Calculated properties

Formula, System, Functional, Remark, Result
gaseous LaCl, name: lanthanum monochloride, binary-encounter-Bethe (BEB) theory on Hartree-Fock orbitals with an ωB97M-V threshold, not checked against measurements; its ionization threshold is unsure; Hartree-Fock's electronic state may differ from DFT's; a ground state's spin is unsure; spin-contaminated, "electron-impact ionization rate constant (Maxwellian EEDF, Te = 2 eV) 4.6e-15 m³/s; electron-impact ionization rate constant (Maxwellian EEDF, Te = 3 eV) 1.6e-14 m³/s; electron-impact ionization rate constant (Maxwellian EEDF, Te = 5 eV) 4.9e-14 m³/s; electron-impact ionization rate constant (Maxwellian EEDF, Te = 10 eV) 1.4e-13 m³/s"
adsorbed HCl on Mo(321), -, r2SCAN+rVV10//rev-vdW-DF2, "the same calculation in rev-vdW-DF2 missed its lab check; some starts fell apart, so it may be short-lived", adsorption energy ΔE_ads (exothermic negative) -0.52 eV
cubic gallium(III) phosphide, "vacant Ga site (Va(Ga)), charge -1, spin 1, about C3v symmetry, nucleus: Ga with 4 P at 2.33 to 2.39 Å, 4.44 Å from the atom with the most spin, mean of 3 alike", DD-PBE0 on HSE06 geometries, -, spin-up minus spin-down electron count in the atom's Voronoi cell 0.005 electrons
O vacancy in the vicinity of the a-InGaZn₄O₇/a-HfO₂ interface, "0.9 Å into the amorphous InGaZn4O7 from interface 2, total charge 0, reaction: the O vacancy + H2 → 2 H on its cations", r2SCAN+rVV10, "one path at one site in one model; more than one step, with one saddle converged; not checked against measurements", "forward barrier height 0.39 eV; back-reaction barrier, Eb,rev 0.73 eV"